Computed values

r2SCAN gives Na2Pb2S3 (C2/m) (+1.5% uniaxial strain along [001]) a longest S–neighbour distance in the first coordination sphere of 3.058 Å and a mean transverse strain ε<sub>trans</sub> of -0.349 %. r2SCAN predicts that alpha-SnS (Pnma) (-1.2% biaxial strain in the (010) plane) has a longest S–neighbour distance in the first coordination sphere of 2.645 Å. HSE06 gives BaAg2GeSSe3 (P1) a longest S–neighbour distance in the first coordination sphere of 2.796 Å. r2SCAN predicts that orthorhombic BaMg<sub>2</sub>SeS<sub>2</sub> (Immm) has a longest S–neighbour distance in the first coordination sphere of 2.638 Å. r²SCAN+rVV10 gives monoclinic HfTi<sub>4</sub>S<sub>10</sub> (C2/m) (+0.8% biaxial strain in the (001) plane) a longest S–neighbour distance in the first coordination sphere of 2.527 Å and an ε<sub>zz</sub> (z normal to the (001) plane) of -0.526 %. r2SCAN gives Cd2Zn3S3Se2 (Imm2) (+2% biaxial strain in the (010) plane) a longest S–neighbour distance in the first coordination sphere of 2.557 Å and an ε<sub>zz</sub> (z normal to the (010) plane) of -1.589 %. HSE06 predicts that monoclinic K<sub>2</sub>ThCu<sub>2</sub>S<sub>4</sub> (C2/m) (at 1.5 GPa) has a longest S–neighbour distance in the first coordination sphere of 2.414 Å and a dilatation ΔV/V of -3.488 %. r²SCAN+D3(BJ) predicts that monoclinic C<sub>2</sub>Cl<sub>4</sub>S<sub>2</sub> (P2<sub>1</sub>/c) (at 3 GPa) has a longest S–neighbour distance in the first coordination sphere of 1.816 Å and a dilatation ΔV/V of -15.01 %.